Calculated properties

* clean (110) surface of tantalum, C atom (in C6H14NSi; bonded to H, N and 2 C; one of 2 alike) of reacted SiH3(NiPr2) (split into C6H14NSi (on Ta) and 3 × H (on Ta)), adsorbed at an areal density of 0.81/nm²: r2SCAN ΔSCF on r2SCAN+rVV10 geometries (remark: not checked against measurements; other products may be lower; a charge-transfer final state, so the main line may lie higher) core-level C 1s binding-energy shift (relative to C bonded to H, N and 2 C in gaseous SiH3(NiPr2), after adding the adsorbate-free surface's work function) -1.17 eV, final-state (screening) part of the C 1s shift (relative to C bonded to H, N and 2 C in gaseous SiH3(NiPr2), after adding the adsorbate-free surface's work function) -1.86 eV
* AlH(pentane-2,4-dionate) adsorbed on Al-terminated NiAl(100), acac: acetylacetonate: rev-vdW-DF2 shortest Al_ads–Al_surf distance 2.76 Å, closest C(ads)–Al(surf) contact 2.14 Å, closest O(ads)–Al(surf) contact 1.84 Å, largest C-C bond length inside the adsorbate 1.52 Å, maximum Al–O bond distance in the adsorbate 1.94 Å, maximum C–O bond distance in the adsorbate 1.50 Å
* SiO2 on (11-20) 4H-SiC, Si atom (bonded to 2 O at 1.62 to 1.84 Å and 2 C at 1.85 to 1.87 Å; 1.9 Å from the defect's centre; 0.7 Å into the 4H-SiC from the interface) at a C vacancy (charge +2; 0.8 Å into the 4H-SiC from the interface) in a stack: r2SCAN ΔSCF on HSE06 geometries (remark: atoms' shifts narrowly missed their lab check; one small model of the interface; atoms move off their sites; the frozen core made Si's shifts 12% too large in test molecules) Si 2p binding energy shift with respect to the same atom without the defect 2.18 eV
* cubic diamond (C), Sn–O complex (Sn_{C}–O_{C}), charge +1, spin 1/2, about Cs symmetry, nucleus: C with 4 C at 1.51 to 1.56 Å, 1.51 Å from the atom with the most spin: DD-PBE0 on HSE06 geometries carbon-13 contact hyperfine coupling -17.8 MHz, anisotropic ¹³C HFC A_aniso (A∥ = A_iso + 2A_aniso) -0.79 MHz, local spin population from Voronoi analysis -0.007 electrons
* reaction Ni(CH2CHCH2)Cp(g) + 2 SiH3Cl(g) → NiSi(s) + CpH(g) + CH3CHCH2(g) + SiCl2(g) + 2 H2(g): RPBE//rev-vdW-DF2 (remark: this method missed its lab check, putting depositions too far uphill) ΔE_elec of reaction -0.75 eV, reaction free energy at 200 °C with each gas at 1 bar -2.00 eV, reaction free energy at 300 °C with each gas at 1 bar -2.26 eV, reaction free energy at 400 °C with each gas at 1 bar -2.53 eV
* Ni_3 cluster adsorbed on Ir(111), lowest-energy isomer identified, without surface reaction: RPBE (remark: the same calculation in r2SCAN+rVV10 missed its lab check) island binding energy per atom with respect to well-separated adatoms (> 0 if bound) 0.18 eV, energy to remove one atom from the cluster as an isolated adatom 0.41 eV, per-atom energy with the bulk metal as zero 0.44 eV, Eb/n relative to isolated gas-phase atoms (positive = bound) 3.69 eV
* single Co adatom at a close-packed step on vicinal Rh(100): RPBE adsorption energy difference between the foot of the step and the terrace (step minus terrace, negative if the step is favored) -0.281 eV
* amorphous In-Ga-Zn oxide (In:Ga:Zn = 1:3:2), mean spectrum of 8 random O atoms, defect-free, quenched sample 7, 1 eV broadening, energy scale calibrated to ZnO's measured peak: LAK with a full core hole on r2SCAN geometries (remark: not checked against measurements; a learned potential made the glass) O K-edge XANES peak height (absolute cross section, peak 1 of 2) 1.00 Mb, O K-edge XAS peak cross-section (peak 2 of 2) 0.88 Mb
* α-quartz SiO2(0001) with 9.7 geminal silanols per nm² plus 2.8 HF per nm², one impact of a neutral 25 eV Ar atom, incident along the normal, aimed at a point 0.1 Å from the highest Si atom, on a line that passes 1.57 Å from H 1.6 Å above the top and 1.78 Å from O 1.6 Å above the top, slab at 0 K, at the moment of the greatest force on the projectile: r2SCAN (remark: not checked against measurements; one trajectory, not a mean) E_pot − E_pot(slab at rest, projectile at ∞) 9.47 eV
* cubic Y2O3 in Ia-3, N on O's site next to a vacancy of Y, charge -3, spin 1/2, on the Y site with 6 O at a mean 2.28 Å, about C1 symmetry, nucleus: O with 4 Y at 2.22 to 2.38 Å, 2.89 Å from the atom with the most spin: PBEsol on HSE06 geometries ¹⁷O A_iso -4.72 MHz, anisotropic part b of the ¹⁷O hyperfine interaction (A∥ = a_iso + 2b) -4.56 MHz, ¹⁷O quadrupole coupling constant -1.05 MHz, local spin population from Voronoi analysis 0.030 electrons
* Ta(NMe2)5 adsorbed on fluorinated anatase TiO2(101), with 5.2 terminal F and 5.2 bridging F per nm², molecular adsorbate, areal density 0.86 nm⁻²: r2SCAN+rVV10 (remark: not checked against measurements; the gap nearly closes, so it's sensitive to the cell and method) adsorption energy E_ads (negative = exothermic) -1.75 eV
* Ti in P63/mmc, interstitial Ar, under 1 bar of Ar, if no compound forms: r2SCAN (remark: not checked against measurements) log10 of the argon solubility (atoms per host atom) at 100 °C -90.0, log10 of the argon solubility (atoms per host atom) at 400 °C -53.0, log10 of the argon solubility (atoms per host atom) at 800 °C -35.8
* H adsorbed on clean Nb(110), coverage 4.3 nm⁻², reaction H(g) → H(surface), 0.92 nm² surface cell: rev-vdW-DF2//r2SCAN+rVV10 (remark: r2SCAN+rVV10 missed its lab check) mean reaction energy between zero coverage and this coverage -3.38 eV
* cubic Pt in Fm-3m, palladium on the platinum sublattice at the γus configuration for (111) slip by 1/6[11-2]: r2SCAN net atomic charge of Pd from Bader analysis, site nearest the fault plane 0.16 e, d_min(Pd–X) at the site nearest the fault plane, X = any neighboring atom 2.786 Å, Q_Bader(Pd), far from the fault 0.17 e, shortest interatomic distance to Pd at a site far from the fault 2.784 Å, relaxation volume Ω_rel in the bulk-like region distant from the fault -0.5 Å3
* zinc-blende SiGe in F-43m, P on Ge's site next to a vacancy of Ge, an ordered alloy, net spin 0 μB at charge +1 and 1 μB at charge 0, in a metastable form at charge 0: r2SCAN + one-dimensional multiphonon theory with HSE06 coupling (remark: the same atoms are lower as another defect; such values missed their lab check badly, and real capture can be far faster) direct multiphonon-emission cross section for valence-band hole capture at room temperature, q = 0 1.1e-14 cm²
* (001)-oriented polar orthorhombic Hf0.5Zr0.5O2 (space group Pca2_1) between short-circuited (110)-oriented tungsten electrodes, 8 cation planes thick, ordered alloy, bcc W strained to fit the film, abrupt single-domain model, polarization counted from cubic fluorite, with Mg in place of all the outermost cations and 1 O removed for each outermost cation at its top interface: r2SCAN+rVV10 (remark: not checked against measurements) Δ[(φn,top + φn,bottom)/2] between polarization states (up − down) -0.35 eV, [E(P↑) − E(P↓)]/A -0.38 J m⁻², V_top for equally stable P↑ and P↓ states (first order) 0.34 V
* corundum (Al2O3), Hf–Ge complex (Hf_{Al}–Ge_{Al}), charge +1, spin 1/2, about C3 symmetry, nucleus: Ge with 3 O at 1.83 Å, part of the defect and with the most spin: PBEsol on HSE06 geometries (remark: this charge is never the stable one; the isotropic part lacks core polarization) ⁷³Ge Fermi contact hyperfine interaction -1036 MHz, ⁷³Ge dipolar hyperfine constant T (A∥ = a_iso + 2T) -10.0 MHz
* amorphous oxide of In and Zn in the atomic ratio 5:1, O atom (neighbours In at 2.10 Å (which has 6 O), In at 2.19 Å (5 O), In at 2.21 Å (5 O), In at 2.27 Å (6 O)), quenched structure 7, no defects, broadening of 1 eV, energy axis shifted so the ZnO peak matches experiment: r2SCAN with half a core hole (remark: not checked against measurements; a learned potential made the glass) O K-edge XANES peak height (absolute cross section, peak 1 of 4) 1.12 Mb, O K-edge XAS peak cross-section (peak 2 of 4) 0.60 Mb, absolute height of the 3rd of 4 oxygen K-edge absorption peaks 0.93 Mb, σ_peak (O K-edge, peak 4 of 4) 0.67 Mb
* W diffusion along the Σ11 (113)[1-10] symmetric tilt grain boundary in bcc Mo: r2SCAN (remark: this method missed its lab check) W interstitial(cy) migration barrier along [1-10] 1.18 eV, W interstitial(cy) migration barrier along [33-2] 1.43 eV
* gaseous V(O)Me, name: methyloxovanadium: binary-encounter-Bethe (BEB) theory on G0W0 levels//ωB97X-D3(BJ) (remark: not checked against measurements) electron-impact ionization rate constant (Maxwellian EEDF, Te = 2 eV) 3.8e-16 m³/s, electron-impact ionization rate constant (Maxwellian EEDF, Te = 3 eV) 2.6e-15 m³/s, electron-impact ionization rate constant (Maxwellian EEDF, Te = 5 eV) 1.5e-14 m³/s, electron-impact ionization rate constant (Maxwellian EEDF, Te = 10 eV) 7.1e-14 m³/s
* HfSiO4 in I41/amd, Be migration by the interstitial mechanism, path: the lowest for long-range travel along one line, charge +2: r2SCAN (remark: not checked against measurements) migration barrier Em 0.36 eV, migration volume (positive if pressure raises the barrier) 0.6 Å3, dE_m/dε for in-plane biaxial strain, (001) plane (ε > 0 in tension) -29 meV/%, (∂Em/∂ε)_min over orientations, uniaxial stress along [100], tension positive -19 meV/%, max. dE_m/dε over orientations (uniaxial stress ∥ [100], tensile ε > 0) -9 meV/%
* V_O in a-Ga-Zn-O (Ga:Zn = 1:5), 150-atom cell, configuration 6: DD-PBE0 (remark: a learned potential made the glass; not checked against measurements) (+2/0) charge transition level below the conduction band minimum, between the most stable site of each charge state 0.20 eV
* an α-In2Se3-type monolayer of AlGaS2Se (S-Al-Se-Ga-S from the bottom), the polar form is the one with its fourfold metal below, in a form with sixfold metals and the middle anion centred (AbCaB), on its own relaxed lattice: LDA (remark: not checked against measurements) total-energy difference E − E(polar) -161.19 meV per 5-atom cell
* amorphous In-Ga-Zn oxide (In:Ga:Zn = 1:4:1), Ga atom (neighbours O at 1.84, 1.88, 1.94 and 1.94 Å; nearest metal Ga at 3.17 Å; 1.95 Å from the defect) at an O vacancy (charge +2; the missing O was bonded to 2 Ga and 2 Zn; nearest metals Ga at 2.0 Å, Zn at 2.4 Å, Ga at 2.8 Å, Zn at 2.9 Å and Zn at 3.3 Å): HSE06 on r2SCAN geometries (remark: such values missed their lab check; a learned potential made the glass) nuclear quadrupole coupling constant C_Q of ⁷¹Ga 43.3 MHz, electric-field-gradient (EFG) asymmetry η 0.18
* the reaction HCl* → Cl* + H* on Si-terminated Mo3Si(110) precovered with 8.9 Cl per nm², 1.35 nm² cell: optB88-vdW//rev-vdW-DF2 (remark: not checked against measurements; the layer rearranges into a higher form than its reference, and a lower one may exist) reaction energy with each species adsorbed separately 0.25 eV
* isolated slab with 6 metal-atom layers built from bulk ferroelectric Pca21 Hf0.5Zr0.5O2 in the (111) orientation, polar axis c, Hf and Zr in alternate planes, with 1 × (OH⁻ added on the positive face and H⁺ added on the negative face), doped with 2 Gd for Hf and 1 O vacancy per 45 Å² cell, dopants in the outermost cation layer at the polarization's positive face: one-shot HSE06 on r2SCAN+rVV10 orbitals and geometries (remark: not checked against measurements; includes a lasting rearrangement of the host; sensitive to the arrangement of H; the k-mesh can miss a band edge; 4f levels left out) ionisation energy of the positively polarised face 6.77 eV, ionization potential of the negatively polarized surface 7.03 eV, electron affinity E_vac − EC on the side with positive bound polarization charge 1.15 eV, electron affinity (negative polarization face) 1.41 eV, calculated band-gap energy (counting any surface states) 5.62 eV
* elementary step CoH(PF3)4* → Co(PF3)4* + H* on CoSi(100) (Co/Si termination, N(CH3)2 precoverage 2.6 nm⁻²), surface cell area 1.56 nm²: RPBE//rev-vdW-DF2 transition-state energy referenced to the vapor-phase reactant 1.72 eV
* N2 adsorbed on fluorinated bixbyite In2O3(111) with 3.4 bridging F per nm², molecular adsorbate, areal density 0.56 nm⁻²: r2SCAN+rVV10 (remark: not checked against measurements) adsorption energy E_ads (negative = exothermic) -0.27 eV
* Se-substituted β-Ga2O3 (C2/m, Se on O sites, Se/(Se+O) = 5.56 at.%, 3.2×10²¹ cm⁻³), supercell with periodic neutral dopants, site neighbouring 3 Ga with 1 at tetrahedral sites, lattice constants from r2SCAN for the undoped host, no spin-orbit: LAK on r2SCAN geometries (remark: not checked against measurements; the valence band edge is ill-defined) calculated mean energy of the lowest impurity band in the gap above the valence band edge 0.13 eV, calculated lower edge of the lowest in-gap impurity band relative to the VBM -0.34 eV, calculated top of the lowest impurity-state band in the gap above the valence band maximum 0.48 eV, occupancy of the lowest in-gap impurity band 100 %, share on Se of the lowest impurity band in the gap 26 %, localization on the atoms neighbouring Se of the lowest in-gap impurity band 11 %
* HfN in Fm-3m, dissolved Ge, rich limits set by the pure elements or spontaneous vacancies, ignoring other compounds: optB86b-vdW on r2SCAN geometries (remark: the same calculation in r2SCAN missed its lab check) activation energy for Hf-vacancy-mediated diffusion at equilibrium under Hf-rich conditions, referenced to the most stable site 6.84 eV, Q (V_N mechanism, equilibrium, Hf-rich, from the most stable site) 3.41 eV, Q (V_Hf mechanism, equilibrium, N-rich, from the most stable site) 3.31 eV, activation energy for N-vacancy-mediated diffusion at equilibrium under N-rich conditions, referenced to the most stable site 6.51 eV
* α-AlF3(01-12), five-coordinated site, ligand transfer F* + HI → I* + HF, which hands I to a top Al atom (originally bonded to 5 F), 1.92 nm² surface cell: HSE06-D3(BJ)//r2SCAN+rVV10 (remark: not checked against measurements) E(most strongly bound state found) − E(separated reactants) -1.14 eV, ΔE from the most strongly bound state found to the isolated products 1.50 eV
* N adsorbed on clean Al(100), coverage 18.9 nm⁻², 1.27 nm² surface cell: r2SCAN+rVV10 (remark: a rebuilt layer, which a real surface needn't reach) average Bader charge of added N bonded to 4 Al, at least one of which lies more than 0.6 Å above it -2.50 e, avg. N-Al bond length (added N bonded to 4 Al, ≥1 of them over 0.6 Å above it) 1.915 Å